Computed values

W(110) without adsorbates, one impact of a neutral 25 eV Cl atom, 0° off normal, aimed 0.1 Å from the uppermost W, initial line of flight 0.10 Å from top W and 1.48 Å from W at depth 2.1 Å, T_sub = 0 K
functional: r²SCAN molecular dynamics
remark: not checked against measurements; one trajectory, not a mean
kinetic energy E_k of Cl after scattering from the surface: 12.42 eV
retained energy fraction of reflected Cl: 49.7 %
angle of reflection θ_r of Cl relative to the normal: 13 degrees
scattering angle of reflected Cl relative to the incident direction: 167 degrees